Computed values

Ga₄Te₂SeS in Pm, monoclinic | PBE | mean distance from the Ga site to its 4 nearest neighbours 2.550 Å
HfIr2TiO8 in Pm, at 8 GPa | AM05 | calculated band gap 0.00 eV
WTiO₄ in Pmn2₁, orthorhombic, under biaxial strain of +2% in the (001) plane, other dimensions fixed | PET-OMAD-S (machine-learned potential) | energy relative to the unstrained cell 13.25 meV/atom | mean in-plane stress, positive in tension 9.437 GPa
Cd₂AuAg in Fm3̄m, cubic, in the unit cell of Mg₂AuAg | LDA (remark: without LO-TO splitting) | top optical phonon 156 cm-1
HfZrTi₂O₈ in Pm, monoclinic | PBE | lattice constant a 6.238 Å | lattice constant b 3.896 Å | lattice constant c 9.381 Å | density 3.595 g/cm³ | mean distance to the nearest neighbour 1.897 Å | β of the conventional cell 91.37 °
WMoS4, sheet | PET-OMat-S (machine-learned potential) (remark: without LO-TO splitting) | top optical phonon 448 cm-1
WVO4 in Cmmm, -2% biaxial strain in the (001) plane | LDA | volume 9.8 Å³/atom
Pt₂NiCu in P6̄m2, hexagonal | PBE | density 15.35 g/cm³ | mean distance to the nearest neighbour 2.663 Å | lattice constant a 2.720 Å | lattice constant c 8.653 Å | mean distance from the Pt site to its 12 nearest neighbours 2.696 Å
Nb₃Mo₃Co₇ in R3m, rhombohedral, -1% axial strain in the [0001] direction | LDA | mean transverse strain 0.262 %
Pb₂Si₂CGe₃ in Pm, monoclinic, in the unit cell of Sn₂Si₂CGe₃ | PBE+D3 | density of states within about 0.2 eV of the Fermi level 0.100 states/eV per atom
MgCd₂ZnS₄ in P3m1, trigonal | BLYP | calculated band gap 1.65 eV
1T-SnS₂, +1% equibiaxial strain in (0001) | HSE06@PBE | calculated smallest direct gap 2.304 eV; vs expt.: unstrained SnS2 (CdI2 type (C6), P-3m1): smallest direct gap = 2.88 eV (direct transition, optical absorption)
MgZr₂O₅ in Cmcm, orthorhombic | rigid-ion Morse (force field) | bulk modulus 162 GPa
SrAs₂O₆ in P3̄1m, trigonal, at a pressure of 4 GPa | PET-OMat-S (machine-learned potential) | lowest optical phonon at the zone centre (negative if imaginary) 128.9 cm⁻¹
Sr₂TiSnO₆ in I4/m, tetragonal, +1.6% axial strain in the [100] direction | rigid-ion Morse (force field) (remark: doubtful: this method may have relaxed the cell to another structure than the given one) | lowest optical phonon at the zone centre (negative if imaginary) 18.02 cm⁻¹
FeCoPdNi in P4mm, tetragonal | PBE | density 9.326 g/cm³ | mean distance to the nearest neighbour 2.479 Å | lattice constant a 2.875 Å | lattice constant c 6.027 Å | mean distance from the Pd site to its 14 nearest neighbours 2.763 Å
ordered Hf₀.₈₇₅Zr₀.₁₂₅N in P6̄m2, hexagonal, +2% equibiaxial strain in (101̄0) | PBEsol | density of states within about 0.4 eV of the Fermi level 0.261 states/eV per atom | energy relative to the unstrained cell 16.70 meV/atom | mean in-plane stress, positive in tension 11.44 GPa
CuGaO2 in Cmmm, started as Cmmm (form 1) | LDA | net moment 0.00 μB/atom
C15 ScAl₂ in Fd3̄m, cubic, +3% equibiaxial strain in (001) | r2SCAN | density of states within about 0.2 eV of the Fermi level 0.576 states/eV per atom | energy relative to the unstrained cell 21.87 meV/atom | mean in-plane stress, positive in tension 6.068 GPa
tetragonal GeS2 in I-42d | PBE0@PBE | calculated smallest direct gap 4.385 eV
In₄NAs₃ in Pmm2, orthorhombic | LDA | density 6.156 g/cm³ | mean distance to the nearest neighbour 2.375 Å | lattice constant a 4.043 Å | lattice constant b 8.202 Å | lattice constant c 5.678 Å | mean distance from the N site to its 4 nearest neighbours 2.219 Å
Al₂InGaO₆ in R3, rhombohedral | HSE06@PBE | calculated smallest direct gap 4.798 eV
InF₃ in R3̄c, rhombohedral | r2SCAN (remark: doubtful: two programs disagree under PBEsol) | hole mass (harmonic mean over directions) 3.042 m_e
ZnTlGaO₄ in R3m, rhombohedral, ε = +2% along [112̄0], all other strain components zero | vdW-DF-cx (remark: doubtful: the gap is so narrow that the bands may be inverted) | mean electron mass 0.10 m_e